Simulation summary

formula  symmetry  system  functional  remark  length of the most stretched Al–P bond at 32.5% tensile strain [Å]  length of the most stretched Al–P bond at 35% tensile strain [Å]  length of the most stretched Al–P bond at 37.5% tensile strain [Å]  length of the most stretched Al–P bond at 40% tensile strain [Å]
AlP (aluminum phosphide)  F-43m  in tension along [100], other stresses relaxed  r2SCAN  past the first instability in r2SCAN  2.581  2.603  2.618  2.629